First-principles data

r2SCAN predicts that CsPu2O8 in P1 has an atomic volume of 19.9 Å³/atom.
r2SCAN predicts that Mg3CoRh2Sn3 in P-62m has an atomic volume of 17.5 Å³/atom.
HSE06 predicts that Li2HgGeF8 in C2/m has a theoretical VBM–CBM gap of 4.93 eV.
r2SCAN predicts that YNbSn in P4/nmm has a real part of the relative permittivity at 633 nm of 6.4 and an imaginary part of the dielectric constant at a wavelength of 633 nm of 18.
r2SCAN gives Ba2Pd3PtAs4 in P-4m2 a ħω_p (intraband, unscreened) of 4.15 eV, a lowest of the three principal unscreened plasma energies of 1.20 eV, a lowest volume plasmon energy Ep of 12.68 eV, a plasmonic figure of merit −ε′/ε″ at 633 nm of 0.59, a solar energy absorption of an opaque layer of 44 % and a visible transmittance T_vis at a film thickness of 10 nm of 54 %.
r2SCAN+U predicts that CaFe2NpO6 in P1 has a magnitude of the spin contribution to the iron magnetic moment in the presence of SOC of 3.38 μ_B, a magnitude of the spin contribution to the neptunium magnetic moment in the presence of SOC of 1.02 μ_B and a total ms (with SOC) of 0.94 μB per formula unit.
r2SCAN+rVV10 shifted to the HSE06 gap predicts that C14H20O2 in P-1 has a long-wavelength refractive index of 1.69, an electronic dielectric constant of 2.85, a n at 589 nm of 1.72, a long-wavelength birefringence of 0.262, a birefringence at a wavelength of 589 nm of 0.304 and an Abbe number (νd) of 26.
r2SCAN gives Nb2Co2Ir in P4/mbm a net spin moment of 0.00 μ_B/atom.
r2SCAN+U predicts that MnPtIrO6 in P-31c has an avg. Bader charge (Mn) of 1.76 e, an avg. Bader charge (Pt) of 1.70 e, an avg. Bader charge (Ir) of 2.11 e and an avg. Bader charge (O) of -0.93 e.
r2SCAN predicts that Ni5Ga4Al in P4/mmm has a real part of the relative permittivity at 633 nm of 2.0 and an imaginary part of the dielectric constant at a wavelength of 633 nm of 8.8.
HSE06 predicts that SrMo(BO3)2 in R-3 has a size of the largest magnetic moment inside any molybdenum atomic sphere of 1.16 μ_B.
r2SCAN predicts that Ca7ZrN6 in Ibam has a 4d-projected electron count per Zr site in the occupied bands of 2.6, a DOS-weighted average of E − E_VBM over occupied Zr 4d states of -1.97 eV, a 2p-projected electron count per N site in the occupied bands of 4.7 and a DOS-weighted average of E − E_VBM over occupied N 2p states of -0.99 eV.
r2SCAN+U gives Mg2MnNb2O8 in C2/c a pressure derivative of the band gap of -39.3 meV/GPa, a theoretical derivative of the band gap with respect to ln V of 5.56 eV, a theoretical aV (lowest direct gap) of 5.54 eV, a slope of ln(magnetic moment) vs. ln(volume) of 0.12 and a hydrostatic bulk modulus of 141 GPa.
r2SCAN gives NbCrAl in Amm2 a formation energy from the elements of -0.16 eV/atom.
r2SCAN+rVV10 predicts that Rb2Pb3I8 in C2/m has a 4p-projected electron count per Rb site in the occupied bands of 6.0, a DOS-weighted average of E − E_VBM over occupied Rb 4p states of -9.98 eV, a 6s-projected electron count per Pb site in the occupied bands of 2.0, a DOS-weighted average of E − E_VBM over occupied Pb 6s states of -6.64 eV, a 6p-projected electron count per Pb site in the occupied bands of 1.6 and a 5p-projected electron count per I site in the occupied bands of 5.4.
r2SCAN+rVV10 predicts that CeAgTeS in R-3m has a formation energy from the elements of -1.40 eV/atom.